DFT results

Crystal; System; Theory; Average Li–Si bond length (4 bonds of the defect Li, 64-site supercell, single k-point) [Å]
silicon; nearest-neighbor Sn(Si)–Liᵢ pair, charge +1, C2v symmetry; HSE06 at r²SCAN's lattice; 2.456